First-principles data

orthorhombic CrNi2Pd6 (Fmmm) / r²SCAN / quadrupole coupling size (Ni): 27.7 MHz / highest NQR line (Ni): 13.9 MHz
hexagonal KCuTe (P63/mmc) / r²SCAN+rVV10 / quadrupole coupling size (Cu): 49.0 MHz / highest NQR line (Cu): 24.5 MHz / field gradient Vzz (Te): -13.0 ×10²¹ V/m² / field gradient's asymmetry (Te): 0.00
tetragonal Ni5CuAl2 (I4/mmm) / r²SCAN / quadrupole coupling size (Al): 1.70 MHz / highest NQR line (Al): 0.499 MHz
Sc2CuAl (Amm2) / r²SCAN / quadrupole coupling size (Al): 10.6 MHz / highest NQR line (Al): 3.18 MHz